Computed values

| formula | method | remark | result |
|---|---|---|---|
| hexagonal LaBr₃(11-20) on top of tetragonal Ca₄As₂O(001) | r2SCAN+rVV10 with HSE06 band edges | - | valence band offset ΔEv (positive if lower in the substrate) -3.37 eV; conduction band offset ΔEc (positive if lower in the substrate) -0.83 eV |
| Ta₂O₅/4H-SiC stack | dielectric-dependent PBE0 | a learned potential made the glass | calculated Eg of the dielectric 5.679 eV |
| Pd3Sn on BAs(001) | r2SCAN with HSE06 band edges | this method failed its lab check | Ec − EF at the interface 1.48 eV; EF − Ev at the interface 0.28 eV |
| orthorhombic Cd₂GeAs₄(001)/trigonal Te(10-10) interface | r2SCAN+rVV10 | - | separation work 0.26 J/m²; minimum interfacial distance 2.57 Å; dipole-induced potential shift at the interface 0.03 eV |
| R-3c LaAlO3(01-12) on R-3m Bi2GeTe4(0001) | r2SCAN+rVV10 | - | minimum interfacial distance 2.05 Å |
| LaGe on InAs(001) | r2SCAN with HSE06 band edges | this method failed its lab check | Ec − EF at the interface -0.74 eV; EF − Ev at the interface 0.99 eV |
| SrHfO₃/KTaO₃ heterojunction on a (001) KTaO₃ substrate | a dielectric-dependent hybrid with spin–orbit coupling | - | valence band offset ΔEv (positive if lower in the second layer) -0.172 eV; calculated Eg(first layer) 6.313 eV; calculated Eg(second layer) 3.775 eV |
| GaAs/GaP₁₋ₓSbₓ (x = 0.375) heterojunction on a (001) GaAs substrate | HSE06 with spin–orbit coupling | - | conduction band offset ΔEc (positive if lower in the first layer) 0.348 eV; valence band offset ΔEv (positive if lower in the second layer) -0.270 eV; calculated Eg(first layer) 1.304 eV; calculated Eg(second layer) 1.383 eV |
| trigonal SrMg₂As₂(10-11) with a tetragonal FePt(101) overlayer | r2SCAN+rVV10 with HSE06 band edges | this method failed a lab check: a barrier's change between two metals on one substrate | Ec − EF at the interface 0.70 eV; EF − Ev at the interface 1.16 eV |
| ZnTiO₃(10−14)–Pt(001) interface | r2SCAN+rVV10 | - | equilibrium interface separation deq 1.54 Å |
| crystalline Mo₃Ta–HfSiO₄ interface | r2SCAN | a learned potential made the glass; this method failed its lab check | effective work function of the metal on the dielectric 4.197 eV |
| P6/mmm TaB2(10-12) on R-3m CuRhO2(01-12) | r2SCAN+rVV10 | - | minimum interfacial distance 1.47 Å; dipole-induced potential shift at the interface -0.10 eV |
| KTaₓNb₁₋ₓO₃ (x = 0.75)/BaₓPb₁₋ₓTiO₃ (x = 0.5) heterojunction on a (001) SrTiO₃ substrate | a dielectric-dependent hybrid with spin–orbit coupling | this method failed a lab check: barrier for electrons | conduction band offset ΔEc (positive if lower in the first layer) 0.119 eV |
| TeO₂(101)–Ir(111) interface | r2SCAN+rVV10 | - | equilibrium interface separation deq 2.03 Å |
| monolayer MoSeTe stacked on monolayer WTeSe | r2SCAN+rVV10 with HSE06 band edges | this method failed a lab check: barrier for holes | valence band offset ΔEv (positive if lower in the top layer) -0.349 eV |
| WSi₂N₄ monolayer/VSe₂ | r2SCAN+rVV10 | - | work per unit area to rigidly separate the interface 0.307 J/m²; interfacial separation d_int 3.396 Å; work function Φ of the contact 5.231 eV; change in E_vac after adding the 2D layer -0.204 eV |
| TiSi₂(111) (Fddd)/trigonal BaMg₂As₂(0001) interface | r2SCAN+rVV10 | this method failed a lab check: work of separation | separation work 1.03 J/m² |
| tetragonal FeNi(100)/zinc-blende ZnTe(110) interface | r2SCAN+rVV10 | this method failed a lab check: work of separation | separation work 2.20 J/m² |
| cubic RuGe(100) with an orthorhombic Ti₉Se₂(010) overlayer | r2SCAN+rVV10 with HSE06 band edges | this method failed a lab check: a barrier's change between two metals on one substrate | Ec − EF at the interface 0.35 eV; EF − Ev at the interface 0.20 eV |
| orthorhombic PtF₄(110) on top of monoclinic SrNb₂O₆(101) | r2SCAN+rVV10 with HSE06 band edges | - | valence band offset ΔEv (positive if lower in the substrate) -0.56 eV; conduction band offset ΔEc (positive if lower in the substrate) -1.77 eV |
| hexagonal Ru(10-11)/hexagonal ZnO(10-10) interface | r2SCAN+rVV10 | - | minimum interfacial distance 2.19 Å; dipole-induced potential shift at the interface 0.40 eV |
| HfGe₂/CdSe(0001) Schottky junction | r2SCAN | - | interface energy per unit area -0.46 J/m² |
| Ti-terminated PbTiO₃(100)–Pb(111) interface | r2SCAN+rVV10 with HSE06 band edges | - | Ec − EF at the interface 0.80 eV |
| Ti₅Si₃/AlN(000-1) Schottky junction | r2SCAN | - | interface energy per unit area 2.44 J/m² |
| Ir₃Ca–ZrO₂ interface | r2SCAN with HSE06 band edges | a learned potential made the glass; doubtful | EF − Ev at the interface 4.068 eV |
| LaGaₓSc₁₋ₓO₃ (x = 0.5)/YScO₃ heterojunction on a (001) YScO₃ substrate | a dielectric-dependent hybrid with spin–orbit coupling | - | valence band offset ΔEv (positive if lower in the second layer) 0.025 eV; calculated Eg(first layer) 6.630 eV; calculated Eg(second layer) 6.718 eV |
| β-Al₀.₂₅In₀.₂₅Ga₁.₅O₃/β-Ga₂O₃ heterojunction on a (−201) β-Al₀.₅Ga₁.₅O₃ substrate | a dielectric-dependent hybrid with spin–orbit coupling | - | conduction band offset ΔEc (positive if lower in the first layer) -0.070 eV; calculated Eg(first layer) 5.115 eV; calculated Eg(second layer) 5.163 eV |
| RuB₂(110)–Na(110) interface | r2SCAN+rVV10 | - | ideal work of separation (W_sep) 1.81 J/m²; work of adhesion Wad (at most 2γ_metal) 0.53 J/m²; angle of contact 0 deg; equilibrium interface separation deq 2.05 Å |
| NiSi/InGaP₂(001) Schottky junction | r2SCAN | - | interface energy per unit area 1.10 J/m² |
| crystalline Ta₃MoN₄–HfSiO₄ interface | r2SCAN | a learned potential made the glass | vacuum work function of the separated metal slab 5.155 eV; unrelaxed Wad 0.928 J/m² |
| orthorhombic YAlO₃(001) with a cubic TiN(100) overlayer | r2SCAN+rVV10 with HSE06 band edges | this method failed a lab check: a barrier's change between two metals on one substrate | Ec − EF at the interface 2.75 eV; EF − Ev at the interface 4.61 eV |
| amorphous SiO2/largely crystalline HfO2 with an oxide layer of Sn, at 10.9×10¹⁴ cations/cm² | r2SCAN | a learned potential made the glass; this method failed its lab check | change in threshold voltage 0.073 V; thickness increase 4.098 Å; formation energy E_f per cation (crystalline oxide reference) 0.719 eV |